Simulation summary

According to DFT-r2SCAN, AcBrF₂ (Cmcm) has an Ac 6d orbital occupancy per atom of 0.9, a centroid of the occupied Ac 6d PDOS (E_VBM = 0) of -3.45 eV, an Ac 5f orbital occupancy per atom of 0.4, a centroid of the occupied Ac 5f PDOS (E_VBM = 0) of -3.07 eV, a Br 4p orbital occupancy per atom of 5.3 and a centroid of the occupied Br 4p PDOS (E_VBM = 0) of -1.06 eV.
According to DFT-r2SCAN, Pd₂AgBi (P4/mmm) has a N(E_F) of 0.33 per eV per atom.
At the r2SCAN+U level, BaMn(PO₄)ClF (P2₁/c) shows an average net Bader charge per Ba atom of 1.70 e, an average net Bader charge per Mn atom of 1.93 e, an average net Bader charge per P atom of 3.90 e, an average net Bader charge per O atom of -1.48 e, an average net Bader charge per Cl atom of -0.77 e and an average net Bader charge per F atom of -0.83 e.
According to DFT-r2SCAN, LaPdZnSi₂ (I-4m2) has an absolute value of eQV_zz/h at the palladium nucleus of 69.4 MHz, a highest NQR transition frequency for Pd of 20.8 MHz, a V_zz(Zn) of -2.27 ×10²¹ V/m², an electric field gradient asymmetry η at the zinc nucleus of 0.00, an absolute value of eQV_zz/h at the zinc nucleus of 6.69 MHz and a highest NQR transition frequency for Zn of 2.01 MHz.
At the DFT-r2SCAN level, Y₃Cu₃Zn₈ (Immm) shows an ε_1 at 633 nm of -13 and an imaginary part of the dielectric function at 633 nm of 17.
At the r2SCAN+rVV10 level, Cs₃SbTe₄ (I-43m) shows a Cs 5p orbital occupancy per atom of 6.0, a centroid of the occupied Cs 5p PDOS (E_VBM = 0) of -7.98 eV, a Sb 5s orbital occupancy per atom of 1.5, a centroid of the occupied Sb 5s PDOS (E_VBM = 0) of -9.73 eV, a Sb 5p orbital occupancy per atom of 2.9 and a Te 5s orbital occupancy per atom of 1.8.
At the DFT-r2SCAN level, La₃RhPt (P2₁/m) shows an E_form of -0.84 eV/atom.
At the r2SCAN+rVV10 level, BaBi₂O₄ (R-3m) shows a pressure derivative of the band gap of -51.4 meV/GPa, a theoretical V(dE_g/dV) of 2.60 eV, a theoretical derivative of the smallest direct gap with respect to ln V of 3.30 eV and a hydrostatic bulk modulus of 50.5 GPa.
At the DFT-r2SCAN level, Y₃Pd₂Ge₄ (C2/m) (remark: metallic, and in good metals electrons carry most of the heat) shows a bulk-to-shear modulus ratio of 1.99, a longitudinal sound velocity of 4.92 km s⁻¹, a shear-wave speed c_s of 2.70 km s⁻¹, a mean sound speed of 3.01 km s⁻¹, a Debye temperature of 329 K and a κ_L,min of 0.78 W/mK.
At the DFT-r2SCAN level, Ta₅Au (Cmmm) shows a Ta–Ta nearest-neighbor distance of 2.79 Å and a nearest-neighbour bond length d(Ta–Au) of 2.86 Å.
According to DFT-r2SCAN, SrIrO₃ (R-3c) has an ε_1 at 633 nm of 5.7 and an imaginary part of the dielectric function at 633 nm of 8.8.
At the DFT-r2SCAN level, Hf₂FeRh (P4/mmm) shows a V_zz(Rh) of -3.72 ×10²¹ V/m² and an electric field gradient asymmetry η at the rhodium nucleus of 0.00.
At the r2SCAN+rVV10 level, Nb₂PSe₁₀ (P2₁2₁2) shows a Nb 4d orbital occupancy per atom of 4.1, a centroid of the occupied Nb 4d PDOS (E_VBM = 0) of -2.76 eV, a P 3p orbital occupancy per atom of 3.0, a Se 4p orbital occupancy per atom of 4.2 and a centroid of the occupied Se 4p PDOS (E_VBM = 0) of -3.45 eV.
According to DFT-r2SCAN, CoPdPt₂ (P4/mmm) has an absolute local spin moment on Co including SOC of 2.24 Bohr magnetons, an absolute local spin moment on Pd including SOC of 0.21 Bohr magnetons, an absolute local spin moment on Pt including SOC of 0.35 Bohr magnetons and a total spin magnetic moment with spin-orbit coupling of 2.99 μB per formula unit.
At the DFT-r2SCAN level, Sr3Ga2Al3 (P63/mmc) shows an average QTAIM atomic volume of Sr of 21.2 Å3, an average QTAIM atomic volume of Ga of 36.5 Å3 and an average QTAIM atomic volume of Al of 22.2 Å3.
According to DFT-r2SCAN, MgPt₈In₂ (Immm) has a ρλ figure of merit along the worst transport axis of 16.7 ×10⁻¹⁶ Ω m².